Calculated properties

Sr2Zn4TlIn in R-3m was studied in PET-OMAD-S (machine-learned potential), where its elastic stiffness c44 equals 15.18 GPa, its ν_VRH equals 0.328, its polycrystalline longitudinal sound velocity equals 2.957 km/s, its transverse wave speed c_T in a polycrystalline solid equals 1.496 km/s and its Debye temperature (elastic) equals 177.9 K. Within PET-MAD-S 1.6 (machine-learned potential), InGaNAs in R3m is found to have an elastic stiffness c44 of 34.63 GPa.